Calculated properties

[HSE] Ag2InGaSeTe3 in P1: longest center-to-vertex distance in the Ga coordination polyhedron = 2.643 Å
[r²SCAN] MgGa4O7 in C2/c, at 6 GPa: longest center-to-vertex distance in the Ga coordination polyhedron = 1.867 Å, (V − V_0)/V_0 = -4.346 %